Calculated properties

K2NiF4-type Ba2RuO4 (space group I4/mmm) (+1% uniaxial strain along [100]) was studied in MACE-MPA-0 (machine-learned potential), where its energy relative to the unstrained cell equals 0.444 meV/atom and its uniaxial stress, positive in tension equals 0.891 GPa. GaAl3N4 (space group Cm) (+2.4% biaxial strain in the (001) plane) was studied in PET-OMat-S+D3(BJ) (machine-learned potential), where its energy relative to the unstrained cell equals 14.25 meV/atom and its mean in-plane stress, positive in tension equals 8.612 GPa. Within rigid-ion Morse (force field), MgZnSn2O6 (space group Pm) (+1.5% uniaxial strain along [010]) is found to have an energy relative to the unstrained cell of 0.797 meV/atom and a uniaxial stress, positive in tension of 1.489 GPa. Within LDA, a two-dimensional (2D) nanosheet of Mo2SSe3 (+3.2% uniaxial strain along a shortest lattice vector, other dimensions held) is found to have an energy relative to the unstrained cell of 11.33 meV/atom and a uniaxial stress, positive in tension of 3.623 N/m. Ru2PtNiGe4 (space group Pm) (+2% uniaxial strain along [100]) was studied in MACE-MPA-0 (machine-learned potential), where its energy relative to the unstrained cell equals 2.033 meV/atom and its uniaxial stress, positive in tension equals 2.144 GPa. Sc2GaN3 (space group P-3m1) (+2.4% biaxial strain in the (0001) plane, other dimensions held) was studied in PET-MAD-S 1.6 (machine-learned potential), where its energy relative to the unstrained cell equals 20.41 meV/atom and its mean in-plane stress, positive in tension equals 12.09 GPa. MgCd2ZnO4 (space group Cm) (-0.75% uniaxial strain along [100]) was studied in MACE-MPA-0 (machine-learned potential), where its energy relative to the unstrained cell equals 0.208 meV/atom and its uniaxial stress, positive in tension equals -0.611 GPa. Ti6BSi2 (space group P-62m) (+3% shear strain between [1-100] and [0001]) was studied in AM05 (remark: doubtful: it includes the strain energy of another functional's geometry), where its energy relative to the unstrained cell equals 4.793 meV/atom. Janus SnSSe (+1% biaxial strain in the (0001) plane, other dimensions held) was studied in PET-OMAD-S+D3(BJ) (machine-learned potential), where its energy relative to the unstrained cell equals 2.128 meV/atom and its mean in-plane stress, positive in tension equals 1.482 GPa. NbP (space group I4_1md) (-3% biaxial strain in the (110) plane) was studied in PET-OMat-S (machine-learned potential), where its energy relative to the unstrained cell equals 40.69 meV/atom and its mean in-plane stress, positive in tension equals -14.32 GPa. wurtzite MgO (space group P63mc) (+1.6% uniaxial strain along [11-20], other dimensions held) was studied in MACE-MPA-0 (machine-learned potential), where its energy relative to the unstrained cell equals 1.909 meV/atom and its uniaxial stress, positive in tension equals 3.094 GPa. CLYC (Cs2LiYCl6) (+2% uniaxial strain along [110], other dimensions held) was studied in optB88-vdW, where its energy relative to the unstrained cell equals 1.490 meV/atom and its uniaxial stress, positive in tension equals 0.814 GPa.